## shorted metal-ferroelectric-metal structure of Pca2_1 Hf0.5Zr0.5O2(001) with N-terminated TiN(111) as top and bottom electrodes, 8 cation planes thick, ordered alloy, rock-salt TiN strained to fit the film, abrupt single-domain model, polarization counted from cubic fluorite, with 1/2 O added for each outermost cation at its top interface, polarized away from the top interface, at the interface that the polarization points toward
r2SCAN+rVV10 results
remark: not checked against measurements; an electrode reconstructed; the film reconstructed here
Hf(film)–Ti(electrode) contacts per unit interface area: 11.4 per nm²
minimum distance between Hf in the film and Ti in the electrode: 3.26 angstrom
mean contact distance d(Hf_film–Ti_electrode): 3.56 angstrom